| Crystal | Space group | Case | Theory | Remark | Result |
|---|---|---|---|---|---|
| CaBiO$_{2}$Cl | P2$_{1}$/m | (010) facet, 8.2 Å slab | PBEsol | - | conduction band minimum below the vacuum level 2.7 eV |
| TiVRhGa | F$\bar{4}$3m | - | PBEsol+DMFT | - | maximum long-time d-shell magnetic moment in the paramagnetic phase 2.575 Bohr magnetons; largest equal-time local magnetic moment of any d shell 2.922 Bohr magnetons |
| HfRuPtSi$_{2}$ | I$\bar{4}$m2 | - | r²SCAN+SOC | - | near-Fermi-level density of states (DOS, window half-width ≈ 0.4 eV) 0.341 states/eV per atom |
| TiTaMo2 | P4mm | (110) surface, 11.1 Å film | PBEsol | - | E$_{vac}$ − E$_{F}$ 4.6 eV |
| Zr$_{6}$AuBi$_{2}$ | P31m | zirconium-site hafnium (HfZr) (11-fold site), 1/18 substitution | r²SCAN+SOC | doubtful: it includes the strain energy of another functional's geometry | substitutional energy 0.4 eV |
| Ta$_{2}$VN$_{3}$ | P$\bar{6}$m2 | neutral vanadium-site vacancy (v$_{\mathrm{V}}$), 24-atom supercell, referenced to the pure elements | PET-OMat-S (machine-learned potential) | - | E$_{form}$ 3.4 eV |
| TiCo4Ge6 | I-42m | - | LDA | - | near-Fermi-level density of states (DOS, window half-width ≈ 0.4 eV) 0.602 states/eV per atom |
| In$_{3}$Ga$_{2}$Al$_{2}$Sb$_{7}$ | Cm | neutral indium-site vacancy (VIn) (site 2 of 3), 42 atoms/cell | PBEsol+D3(BJ) | doubtful | net spin magnetisation per cell 0.032 Bohr magnetons; largest on-site spin moment 0.004 Bohr magnetons |
| ZrAgZnSn | Pmmm | Hf substituting for Zr, 1 in 8 | HSE06 | - | near-Fermi-level density of states (DOS, window half-width ≈ 0.4 eV) 0.288 states/eV per atom |
| KPrTe4 | P4/nbm | (100) surface, 10.2 Å film | GAM | doubtful: differences from other cells or methods may come from unequal k-meshes, smearings or other settings | spin polarisation in the vicinity of the Fermi level 80.70 % |
| BaAg2GeSSe3 | P1 | neutral Ag vacancy (site 1 of 2), 32-atom cell, from the pure elements | PBEsol | - | E$_{form}$ 0.2 eV |
| LaIr$_{2}$Ga$_{2}$ | I4/mmm | - | r²SCAN-L | - | near-Fermi-level density of states (DOS, window half-width ≈ 0.4 eV) 0.459 states/eV per atom |
| Nb5Co5RuPt | Imm2 | - | PBEsol | - | near-Fermi-level density of states (DOS, window half-width ≈ 0.4 eV) 1.034 states/eV per atom; spin polarisation in the vicinity of the Fermi level 1.97 %; largest on-site spin moment 0.475 Bohr magnetons |
| lanthanum orthoantimonate (LaSbO$_{4}$) | C2/c | - | HSE06 | - | lattice parameter a 7.183 Å; lattice constant b 11.35 Å; unit-cell parameter c 5.089 Å; density 6.476 g/cm^3; mean nearest-neighbor separation 2.016 Å; angle between the a and c axes of the conventional cell 126.7 deg |
| Hf2ZrAuN | P4/mmm | - | PET-OMat-S (machine-learned potential) | - | volume 17 A^3/atom |
| PtAgCu$_{5}$Al | R3m | (11$\bar{2}$0) facet, 8.3 Å slab | HSE06 | - | near-Fermi-level density of states (DOS, window half-width ≈ 0.2 eV) 0.304 states/eV per atom |
| Ca$_{2}$GeTe$_{3}$ | Immm | - | r2SCAN | - | bulk elastic modulus 43 GPa |
| ordered Ge$_{0.75}$Si$_{0.25}$ | P2$_{1}$/m | germanium-site arsenic (AsGe) (site 4 of 6), 1/24 substitution | PBEsol | - | substitutional energy 0.4 eV |
| La$_{3}$Co$_{3}$Bi | P6$_{3}$/m | (0001) facet, 6.3 Å slab | r2SCAN | - | total magnetic moment per atom 0.0 μB per atom |
| Cu$_{2}$ZnO$_{4}$ | I4$_{1}$/amd | - | PBEsol+DMFT | not the ground state | maximum long-time d-shell magnetic moment in the paramagnetic phase 1.636 Bohr magnetons; largest equal-time local magnetic moment of any d shell 1.715 Bohr magnetons |
| ordered Mg$_{0.75}$Zn$_{0.25}$Ga | Immm | (100) facet, 4.5 Å slab | PBEsol | - | E$_{vac}$ − E$_{F}$ 3.6 eV |
| Ti$_{6}$CSb$_{2}$ | Fm$\bar{3}$m | - | HSE06 | - | near-Fermi-level density of states (DOS, window half-width ≈ 0.2 eV) 0.710 states/eV per atom |
| CaMgGa$_{2}$ | Fm$\bar{3}$m | (110) facet, 12.2 Å slab | SG4 | doubtful: it includes the strain energy of another functional's geometry | E$_{surf}$ 0.8 J m⁻² |
| Sc6Ru5Ag | Immm | - | LDA | - | near-Fermi-level density of states (DOS, window half-width ≈ 0.4 eV) 0.649 states/eV per atom |